Calculations on orthorhombic CsRbTlBi(010) surface (space group Imm2, #44) (9.4 Å film) with GAM yield a work function of 2.56 eV. With r²SCAN, we obtain for tetragonal FeRh5Ga4(110) surface (space group P4/mmm, #123) (8.4 Å film) a work function of 4.88 eV. Calculations on monoclinic RbO2(010) surface (space group C2/c, #15) (6.8 Å film) with HSE yield a work function of 4.30 eV. Calculations on tetragonal SrCo2PAs(100) surface (space group I4mm, #107) (5.7 Å film) with rMS-RPBEl (remark: doubtful) yield a work function of 3.51 eV.